Compound & System & Functional & Remark & Lowest segregation energy, referenced to a substitutional site in bulk RuAl (negative values favour segregation) [eV] \\
\hline
S substituting for Al at the Σ3 (111)[11̄0] symmetric tilt grain boundary in RuAl with the CsCl structure & areal solute density 1/0.62 nm⁻² & DFT (PBEsol) & not checked against measurements & -0.44 \\